Calculated properties

1. KSr5Mn6O18 in P63/mcm: r²SCAN+U calculated density 5.14 g/cm3, energy relative to the most stable decomposition products 29 meV per atom, DOS at the Fermi level 0.34 per eV per atom
2. Cs3In4B4N4 in P-6m2: r²SCAN+rVV10 calculated density 4.05 g/cm3, atomisation energy per atom 4.64 eV per atom, DOS at the Fermi level 0.481 per eV per atom
3. Na3Al16Ge2 in Cmmm: r²SCAN+rVV10 calculated density 2.80 g/cm3, energy relative to the most stable decomposition products 41 meV per atom, atomisation energy per atom 3.43 eV per atom, DOS at the Fermi level 0.31 per eV per atom
4. Al3S4Cl in C2: r²SCAN calculated density 2.15 g/cm3, energy relative to the most stable decomposition products 95 meV per atom, atomisation energy per atom 4.23 eV per atom
5. Ca2MgCdS4 in P4/mmm: r²SCAN+rVV10 calculated density 3.42 g/cm3, energy relative to the most stable decomposition products 68 meV per atom, atomisation energy per atom 4.28 eV per atom
6. FeBAs in Cmcm: r²SCAN calculated density 6.19 g/cm3, energy relative to the most stable decomposition products 256 meV per atom, atomisation energy per atom 4.51 eV per atom, DOS at the Fermi level 0.41 per eV per atom
7. La2O3 in P21/m: r²SCAN calculated density 5.47 g/cm3, energy relative to the most stable decomposition products 94 meV per atom, atomisation energy per atom 6.87 eV per atom [lab value: La2O3 (P-3m1): density 6.51 g/cm³ (approximate), cohesive energy 7.052 eV per atom (heats of formation)]
8. Lu3NbO7 in C2221: r²SCAN calculated density 8.64 g/cm3, energy relative to the most stable decomposition products 31 meV per atom, atomisation energy per atom 7.17 eV per atom
9. Hf4AsN4Te in Pmma: r²SCAN calculated density 10.29 g/cm3, atomisation energy per atom 6.56 eV per atom, DOS at the Fermi level 0.12 per eV per atom
10. PdBi2 in Pa-3, treated as non-magnetic: r²SCAN calculated density 11.20 g/cm3, atomisation energy per atom 3.06 eV per atom, DOS at the Fermi level 0.369 per eV per atom [lab value: PdBi2 (froodite, C2/m): density 11.5 g/cm³ (synthetic, measured)]
11. Mo3Si4 in I4/mmm: r²SCAN calculated density 6.94 g/cm3, energy relative to the most stable decomposition products 34 meV per atom, atomisation energy per atom 5.48 eV per atom, DOS at the Fermi level 0.24 per eV per atom
12. Sr2AlSi in R3m: r²SCAN+rVV10 calculated density 2.92 g/cm3, energy relative to the most stable decomposition products 106 meV per atom, atomisation energy per atom 3.46 eV per atom, DOS at the Fermi level 0.56 per eV per atom
13. PbHf2Ge9O24 in P-31m: r²SCAN calculated density 7.29 g/cm3, energy relative to the most stable decomposition products 48 meV per atom, atomisation energy per atom 5.33 eV per atom
14. In2Cr2Ti7N8 in P-3m1: r²SCAN calculated density 6.18 g/cm3, energy relative to the most stable decomposition products 40 meV per atom, atomisation energy per atom 5.84 eV per atom, DOS at the Fermi level 0.39 per eV per atom
15. MgNiPt2 in P4/mmm: r²SCAN calculated density 13.91 g/cm3, energy relative to the most stable decomposition products 19 meV per atom, atomisation energy per atom 4.95 eV per atom, DOS at the Fermi level 0.57 per eV per atom
16. Mn5Ge4O18 in P-421m: r²SCAN calculated density 5.68 g/cm3, energy relative to the most stable decomposition products 2 meV per atom, atomisation energy per atom 4.99 eV per atom
17. Li3Ca3Y3Mg17Zn3 in R3m, treated as non-magnetic: r²SCAN calculated density 2.47 g/cm3, atomisation energy per atom 2.07 eV per atom, DOS at the Fermi level 0.482 per eV per atom
18. PtTi9O20 in P21212: r²SCAN calculated density 5.09 g/cm3, energy relative to the most stable decomposition products 16 meV per atom, atomisation energy per atom 6.53 eV per atom
19. MgCrN2 in R-3m: r²SCAN calculated density 4.71 g/cm3, energy relative to the most stable decomposition products 32 meV per atom, atomisation energy per atom 4.53 eV per atom
20. Cu3WAsSe3 in R3m: r²SCAN calculated density 6.49 g/cm3, atomisation energy per atom 4.06 eV per atom
21. Ag in C2/m, treated as non-magnetic: r²SCAN+rVV10 calculated density 9.55 g/cm3, atomisation energy per atom 3.08 eV per atom, DOS at the Fermi level 0.25 per eV per atom [lab value: Ag (Fm-3m): density 10.5 g/cm³ (pure), cohesive energy 2.95 eV per atom (0 K)]
22. LiFeIr2 in Fm-3m: r²SCAN calculated density 14.75 g/cm3, energy relative to the most stable decomposition products 77 meV per atom, atomisation energy per atom 5.29 eV per atom, DOS at the Fermi level 0.47 per eV per atom
23. Li3Mo4O8 in P2: r²SCAN+U calculated density 5.38 g/cm3
24. Ca2Pd6B in Fm-3m: r²SCAN calculated density 8.46 g/cm3, atomisation energy per atom 4.58 eV per atom, DOS at the Fermi level 0.21 per eV per atom